Crystal, Case, Method, Remark, Average interatomic distance in the bonds that stretch [Å]
alpha-cristobalite SiO2 (101) surface carrying 4.9 × 10¹⁴ single silanols/cm², "band of the antisymmetric Mo-Cl stretch of Cl bonded to Mo (the higher in wavenumber of 2 such; one mode per cell) at the reacting site before the step O-MoCl4* + H2O + H2O → O-MoCl3(OH)* + HCl + H2O (earlier: MoCl5 binds at O-H and loses Cl as HCl), A_cell = 1.6 nm²", DFT-PBEsol, -, 2.236
otherwise hydrogen-covered silicon (110) face, "band of the Ge-H stretch of GeH bonded to Si (one mode per cell) at the reacting site after the step GeH3* → GeH* + H2(g) (at two bonded surface atoms (Si-GeH3 and Si-H)), A_cell = 1.3 nm²", DFT-PBEsol, the product may have lower forms, 1.592